Hf5Pd3 [#123] | DFT (PBEsol) | frequency of the lowest Γ-point optical mode (negative values denote imaginary frequencies) 44.67 1/cm
Rh2AgSn2 [P4/mbm] | DFT (PBEsol) | frequency of the lowest Γ-point optical mode (negative values denote imaginary frequencies) 34.39 1/cm
Ti4VIr3 [#139] | DFT (PBEsol) | frequency of the lowest Γ-point optical mode (negative values denote imaginary frequencies) 128.3 1/cm
Hf2Mn3Ge [P63/mmc] | r2SCAN meta-GGA (remark: doubtful) | frequency of the lowest Γ-point optical mode (negative values denote imaginary frequencies) 82.85 1/cm